With DFT (r2SCAN), we obtain for Pt_Zr in a-Ni50Zr50 (averaged over the different sites) (remark: this method missed its lab check; a learned potential made the glass; only 1 site gave a value; sites were chosen for an easy hop of the host's atom) a ΔEa vs Zr self-diffusion, vacancy hop (barrier difference − binding) of 0.73 eV.